compound	system	functional	remark	energy barrier ΔE for ferroelectric switching [meV per 4-atom cell]
SnS-structured monolayer SiTe	coherent polarization reversal at fixed lattice	r²SCAN	not checked against measurements; the gap closes away from the polar form, so it's sensitive to the k-mesh	150.46